DFT results

[r²SCAN+rVV10] polar orthorhombic (Pca21) Hf0.5Zr0.5O2 with Si on 3.12% of the cation sites and Ce on 3.12% of the cation sites, stress-free, one quasi-random Hf15Zr15SiCeO64 cell: Z*(Si), mean = 4.09 e, Z*(Hf), mean = 5.25 e, Z*(Zr), mean = 5.34 e, Z*(Ce), mean = 5.51 e, Z*(O), mean = -2.63 e